Task: estimate the r²SCAN result for a free-standing 0.46 nm diameter [100] nanowire of Nb (space group Im-3m) (3 atoms per repeat) (remark: magnetic here, unlike the bulk, perhaps spuriously).
Answer: mean change in bond length on relaxing from the ideal cut -7.3 % and largest distance between nuclei across the wire 2.4 Å